{"formula": "the gas-phase dissociation Y(NCO)3 → Y(NCO)2 + NCO", "xc": "r2SCAN-D4//ωB97X-D3(BJ)", "remark": "not checked against measurements", "D_0 [eV]": 5.18}
{"formula": "clean Mo(110) surface", "case": "band of the rock of CH3 bonded to C (mixed with the bend of CH bonded to two C and N; C-C stretch of CH3 bonded to C; the 2nd highest in wavenumber of 8 such; 4 modes per cell) at the reacting site after the step SiH3(NiPr2) → SiH3* + NiPr2*, slab model with a cell area of 1.1 nm²", "xc": "r2SCAN+rVV10", "remark": "such values missed their lab check in r2SCAN+rVV10; the product may have lower forms", "intensity-weighted band centre (harmonic) [cm-1]": 1120, "harmonic frequency of the deuterated isotopologue (D replacing H) [cm-1]": 889}
{"formula": "4H-SiC", "sg": "P63mc", "case": "Al on Si's site next to Ge on Si's site, 4H polytype, charge 0, spin 1/2, on the hexagonal site of Si and the hexagonal site of Si, about C1 symmetry, nucleus: Ge with 4 C at 1.95 to 1.98 Å, part of the defect, 4.84 Å from the atom with the most spin", "xc": "PBEsol on HSE06 geometries", "remark": "probably depends on the cell's size", "⁷³Ge quadrupolar coupling constant [MHz]": -10.5, "spin-up minus spin-down electron count in the atom's Voronoi cell [electrons]": 0.008}
{"formula": "vitreous ZnSnO₃", "case": "reaction Zn-O + H2 → Zn-H + H-O of one molecule with one Zn-O bond, one site chosen for a low-lying TS, bond length 2.07 Å, attacked Zn neighbors: 4 O, leaving O neighbors: 3 Zn + 1 Sn, angles to the bond: 97°, 111°, 125°", "xc": "rev-vdW-DF2 on r2SCAN+rVV10 geometries", "remark": "barely checked against measurements; a learned potential made the glass; probably about 0.2 eV too low, to judge by coupled cluster on molecules; the search is unsure in glasses with a metal; reducing the cations instead may be far more favourable; includes a lasting rearrangement of the glass", "relative TS energy ΔETS (w.r.t. the gas-phase reactant and guest-free glass) [eV]": 0.89}
{"formula": "interstitially incorporated Rh in amorphous Ta₃N₅", "case": "in charge state +3, mean value across supercells", "xc": "r2SCAN+rVV10 on r2SCAN geometries", "remark": "not checked against measurements; a learned potential made the glass; charge or spin leaves the guest in some cells; a lower path may be missing", "migration barrier over 10 Å from the lowest-energy site [eV]": 2.98}
{"formula": "near-interfacial H_i defect in the a-SiO₂/single-layer MoS₂ heterostructure", "case": "0.4 Å deep on the ML MoS₂ side of interface 1, +1 charge state bonded to 1 O, -1 charge state bonded to 1 S", "xc": "HSE06+D3(BJ)", "remark": "one site in one model; a metastable level; includes a wider rearrangement of the stack; its depth differs with its charge; this method missed its lab check; includes rebonding", "Franck–Condon level for the 0 → +1 charge change, measured up from the VBM of monolayer MoS₂ [eV]": 0.58, "lattice relaxation energy following the vertical 0 → +1 transition [eV]": 1.24, "configuration coordinate displacement ΔQ for the +1/0 transition [amu^½ Å]": 5.1}
{"formula": "amorphous phase of In-Ga-Zn-O with 1:4:1 cation stoichiometry", "case": "O atom (bonded to 3 Ga; 2.85 Å from the defect) at an O vacancy holding one H (charge +1; as H on metal; the missing O was bonded to 1 In and 3 Ga; nearest metals Ga at 1.9 Å, Ga at 2.1 Å, Ga at 2.5 Å, In at 2.5 Å and Ga at 3.2 Å)", "xc": "HSE06 on r2SCAN geometries", "remark": "such values missed their lab check; a learned potential made the glass", "¹⁷O QCC (C_Q) [MHz]": 4.83}
{"formula": "SiH2F adsorbed on Si-terminated HfSi(210) (axes b < c < a)", "xc": "RPBE//rev-vdW-DF2", "remark": "the same calculation in rev-vdW-DF2 missed its lab check", "ΔE_form with HF, SiH₄ and H₂ gases as the energy reference [eV]": -1.42}
{"formula": "HfSiO4", "sg": "I41/amd", "case": "F on O's site next to P on Si's site, charge -1, spin 1/2, about C1 symmetry, nucleus: O with 1 Si at 1.66 Å and 2 Hf at 2.11 to 2.12 Å, 2.71 Å from the atom with the most spin", "xc": "r2SCAN on HSE06 geometries", "remark": "this charge is never the stable one", "¹⁷O quadrupole coupling constant [MHz]": -2.28, "spin-up minus spin-down electron count in the atom's Voronoi cell [electrons]": 0.011}
{"formula": "hydroxylated monoclinic ZrO2(-111), with 4.5 bridging OH per nm²", "case": "C atom (bonded to 3 H and N; one of 8 alike) of intact adsorbed Ti(NMe2)4, coverage 0.75 per nm²", "xc": "r2SCAN ΔSCF on r2SCAN+rVV10 geometries", "remark": "not checked against measurements; a bond of the surface opens", "C 1s core-level shift referenced to C with 3 H neighbours and one N neighbour in Ti(NMe2)4 vapour, averaged over 8 such atoms [eV]": -0.84, "initial-state part of the C 1s shift (relative to C bonded to 3 H and N in gaseous Ti(NMe2)4, a mean over 8 such atoms) [eV]": 0.43, "final-state (screening) part of the C 1s shift (relative to C bonded to 3 H and N in gaseous Ti(NMe2)4, a mean over 8 such atoms) [eV]": -1.27}
{"formula": "tetragonal-phase Hf₀.₅Zr₀.₅O₂ with space group P42/nmc", "case": "Hf₁₆Zr₁₆O₆₄ SQS supercell, one configuration, matched to the polar phase's (011) plane at -3% biaxial strain, own lowest-energy orientation", "xc": "DFT-PBEsol", "remark": "the same calculation in r2SCAN+rVV10 missed its lab check; the tetragonal cell is distorted, and is tetragonal only on average", "ΔE vs. polar Pca21 film [meV per formula unit]": -51.8}
{"formula": "interstitial H in a non-crystalline In-Ga-Sn mixed oxide (In:Ga:Sn = 4:1:1 by moles of metal)", "case": "averaged over sites", "xc": "hybrid DFT (HSE06)", "remark": "a learned potential made the glass; not checked against measurements; in r2SCAN it would probably ionise first at most sites", "smallest activation energy for an elementary H jump between metal cations, charge state -1 [eV]": 0.84}
{"formula": "rhombohedral LaAlO₃", "case": "vacancy on the aluminum sublattice (V_Al), spin state with total moment 1 μB for defect charge -2 and 0 μB for defect charge -3", "xc": "DD-r2SCAN", "remark": "one charge is never the lowest (negative U); such values missed their lab check", "luminescence band width at 0 K for capture of an electron by the defect with charge -2 [eV]": 0.59}
{"formula": "H₃O⁺-mediated Si–N hydrolysis in the SiN_x cluster model Si(NH₂)(OH)₂-NH₂ in aqueous acid", "case": "with 3 extra explicit solvent waters and 1 molar etchant, a second alternative (associative) to the lowest-lying pathway found", "xc": "ωB97M-V/C-PCM//B3LYP-D4", "remark": "this method missed its lab check; ωB97M-V's Si-N barriers are far below those from measured etch rates", "activation free energy at 25 °C (largest rise from the reactants or any earlier minimum) [kJ/mol]": 27.5}
{"formula": "the first intermediate in the aqueous cleavage of the Si-C bond of SiF3-CH2Cl (a cluster model of a low-k film, as made or after a plasma) by HF2⁻", "case": "3 further explicit waters, etchant at 1 mol/L, associative path; at this point: adduct", "xc": "B3LYP-D4/C-PCM", "Si-C bond distance (bond to the leaving group) [Å]": 1.889}
{"formula": "reaction Co(iPr-dad)2(g) + 2/3 Si3H8(g) → CoSi2(s) + 2 iPr-dad(g) + 8/3 H2(g)", "case": "iPr-dad: 1,4-diisopropyl-1,4-diazabutadiene", "xc": "optB88-vdW//rev-vdW-DF2", "remark": "this method missed its lab check, putting depositions too far uphill", "ΔE_rxn (electronic) [eV]": -0.86, "thermodynamic driving force as ΔG of reaction at 200 °C, each gas at 1 bar [eV]": -2.83, "thermodynamic driving force as ΔG of reaction at 300 °C, each gas at 1 bar [eV]": -3.21, "thermodynamic driving force as ΔG of reaction at 400 °C, each gas at 1 bar [eV]": -3.58}
{"formula": "Ruddlesden-Popper Ba4Hf3O10", "case": "stress-free, space group I4/mmm, the ideal Ruddlesden-Popper cell's axes a ≤ b", "xc": "DFT (LDA)", "remark": "the same calculation in r2SCAN+rVV10 missed its lab check; its symmetry isn't settled", "relative weight of the soft mode in the phonon part of the permittivity (E ∥ a)": 0.36, "fraction of the b-axis ionic permittivity due to the soft mode": 0.36}
{"formula": "isolated Ir atom dissolved in borosilicate glass (B/Si = 4/15)", "case": "q = +3, average of the lowest-energy sites of the cells", "xc": "DFT (r2SCAN)", "remark": "this method missed its lab check; the glass is a bond-switching model", "separation of the iridium atom from its closest neighbor [Å]": 2.08}
{"formula": "amorphous phase of In-Ga-Zn-O with 4:2:3 cation stoichiometry", "case": "Zn atom (bonded to 4 O; 2.98 Å from the defect) at an O vacancy (charge 0; the missing O was bonded to 1 In, 1 Ga and 1 Zn; nearest metals Ga at 1.7 Å, Zn at 1.9 Å, In at 2.4 Å, Zn at 3.0 Å and Zn at 3.5 Å)", "xc": "LAK on r2SCAN geometries", "remark": "such values missed their lab check; a learned potential made the glass", "⁶⁷Zn C_Q [MHz]": 52.7}
{"formula": "zinc-blende GaAs", "sg": "F-43m", "case": "N on As's site next to a vacancy of As, charge +3, atom: Ga with 1 N at 1.97 Å and 2 As at 2.45 Å, 2.0 Å from the defect", "xc": "PBEsol ΔSCF on r2SCAN geometries", "remark": "such values missed their lab check, which had only other elements; one k-point can split like atoms by about 0.3 eV; less sure, as charge may have moved towards the hole", "ΔEB(Ga 2p) relative to the perfect crystal [eV]": 1.37}
{"formula": "free-standing Hf₀.₅Zr₀.₅O₂ slab (parent phase: monoclinic P21/c, orientation: (001), cation layers: 6)", "case": "2×1 lateral cell, Hf and Zr alternating plane by plane, bare surfaces, 2 Gd on Hf sites and 1 O vacancy per 53 Å² cell, dopants in the second cation layer in from the face with the lower vacuum level before doping", "xc": "r2SCAN+rVV10", "remark": "not checked against measurements; includes a lasting rearrangement of the host; the k-mesh can miss a band edge; 4f levels left out", "vacuum level minus VBM at the face whose vacuum level was higher before doping [eV]": 8.11, "IE on the side of the slab with the lower vacuum level before doping [eV]": 7.05, "electron affinity of the surface that had the higher vacuum level before doping [eV]": 4.21, "EA, face with the lower undoped vacuum level [eV]": 3.16, "calculated bandgap energy (counting any surface states) [eV]": 3.9}
{"formula": "LiNbO₃", "sg": "R3c, No. 161", "case": "cleavage on the (10-11) plane, LiNbO₃-type, non-planar (corrugated) cut, the two halves interlocking by 0.60 Å, O-terminated on both sides", "xc": "DFT (r2SCAN)", "remark": "this cut was chosen for its relaxed work, and a flat one may break fewer bonds", "traction at a rigid opening displacement of 0.15 Å [GPa]": 12.9, "traction at a rigid opening displacement of 0.3 Å [GPa]": 21.1, "traction at a rigid opening displacement of 0.45 Å [GPa]": 25.3, "traction at a rigid opening displacement of 0.6 Å [GPa]": 27.1, "traction at a rigid opening displacement of 0.66 Å [GPa]": 27.2, "traction at a rigid opening displacement of 0.8 Å [GPa]": 26.6}
{"formula": "t-Te", "case": "silver in an interstitial position (Agᵢ)", "xc": "hybrid DFT (HSE06)", "Ag–Te nearest-neighbour bond length for charge +1 [Å]": 2.81}
{"formula": "amorphous Ga2O3", "case": "O atom (bonded to 3 Ga; 3.17 Å from the defect) at an O vacancy holding one H (charge -1; as H on metal; the missing O was bonded to 3 Ga; nearest metals Ga at 1.6 Å, Ga at 1.9 Å, Ga at 2.1 Å, Ga at 3.2 Å and Ga at 3.4 Å)", "xc": "LAK on r2SCAN geometries", "remark": "such values missed their lab check; a learned potential made the glass; metals trap two of the electrons", "¹⁷O QCC (C_Q) [MHz]": 1.93}